Q: What does r²SCAN+rVV10 give for tetragonal SrHfPtAs2 in No. 119?
A: The formation energy is -1.10 eV atom⁻¹.

Q: What does optB88-vdW give for tetragonal MgNb2Rh3 in No. 123?
A: The formation energy is -0.47 eV atom⁻¹.